Simulation summary

α-cristobalite SiO$_{2}$(101) surface with 4.9 OCH$_{3}$ groups per nm², etch step (*O)3Si(OCH3) + HF(g) + HF(g) → (*O)3SiF + CH3OH(g) + HF(g) (HF replacing OCH3, with a second HF as the proton's relay), simulation cell of 1.63 nm² by HSE06-D3(BJ)//r²SCAN+rVV10 with a CCSD(T) cluster correction (remark: not checked against measurements) → co-adsorption energy of both molecules before reaction (negative if bound) -0.84 eV, reaction energy (from the separated reactants to the separated products) -0.25 eV, reaction energy (from the separated reactants to the adsorbed products, before desorption) -1.26 eV, desorption energy of both gaseous products 1.01 eV
β-Si$_{3}$N$_{4}$(0001) with 6.0 × 10¹⁴ Si-H and 6.0 × 10¹⁴ NH cm⁻², etch step (*N)2(*NH)SiH + HF(g) + H2O(g) → (*N)(*NH)SiHF + *NH + H2O(g) (HF breaking the Si-N back bond (to *N), with H2O as the proton's relay), simulation cell of 1.50 nm² by r²SCAN+rVV10 (remark: not checked against measurements) → co-adsorption energy of both molecules before reaction (negative if bound) -1.05 eV, reaction energy (from the separated reactants to the separated products) -0.09 eV, reaction energy (from the separated reactants to the separated products, at the best site found) -0.52 eV, reaction energy (from the separated reactants to the adsorbed products, before desorption) -0.41 eV